{"compound": "the gas-phase ion-pair formation e⁻ + TeMe(NHMe) → Te(NHMe)⁺ + CH3⁻ + e⁻", "method": "r2SCAN-D4//ωB97X-D3(BJ)", "remark": "not checked against measurements; a ground state's spin is unsure", "thermochemical threshold E_th(0 K) [eV]": 9.76}
{"compound": "a-InGaZnO₄ obtained at a quenching rate of 3 K ps⁻¹", "system": "Ga atom (bonded to 5 O and 1 H; to 5 O without the defect; 2.03 Å from the defect) at interstitial H (charge -1; as H on metal; nearest metals Zn at 1.8 Å, Zn at 2.0 Å, Ga at 2.0 Å, Ga at 2.8 Å and Zn at 3.1 Å)", "method": "r²SCAN", "remark": "such values missed their lab check; a learned potential made the glass; usually not the lowest form at this charge", "C_Q (e²qQ/h) of ⁷¹Ga [MHz]": 13.0, "electric-field-gradient (EFG) asymmetry η": 0.40}
{"compound": "amorphous In-Zn-O with In:Zn = 1:3", "system": "O atom (neighbours Zn at 1.86 Å (which has 4 O), Zn at 1.88 Å (3 O), Zn at 1.94 Å (4 O); 3.07 Å from the defect) at an O vacancy (charge +1; the missing O was bonded to 4 Zn; nearest metals Zn at 1.7 Å, Zn at 2.0 Å, Zn at 2.4 Å, Zn at 2.5 Å and Zn at 3.4 Å)", "method": "HSE06 on r2SCAN geometries", "remark": "a learned potential made the glass; this form is never the stable one in HSE06", "s contribution to the local spin moment in the PAW sphere [electrons]": 0.006, "p-orbital spin population in the atom's PAW sphere [electrons]": 0.055}
{"compound": "alpha-cristobalite SiO₂ (101) surface, single silanol coverage 4.9 /nm²", "system": "reaction Al-O-H* + Hf(NMe2)4 → Al-O-Hf(NMe2)3* + HNMe2 (next cycle's ligand exchange; following O-H* + AlMe3 → O-AlMe2* + CH4 and then O-AlMe2* + H2O → O-AlMe(OH)* + CH4 and then O-AlMe(OH)* + H2O → O-Al(OH)2* + CH4; the grafted Al is bonded to one O and one OH of the surface), in-plane supercell area 1.63 nm²", "method": "rev-vdW-DF2//r2SCAN+rVV10", "remark": "r2SCAN+rVV10 missed its lab check on barriers; a barrierless path may exist; a higher saddle may lie on the way; a lower path may exist; other bonds change too", "activation energy from the adsorbed state [eV]": 0.62, "TS energy vs. separated reactants [eV]": -1.28, "reverse activation energy from the adsorbed products [eV]": 0.78, "ΔE‡_overall, largest rise from any state to a subsequent one, desorption step included [eV]": 1.49}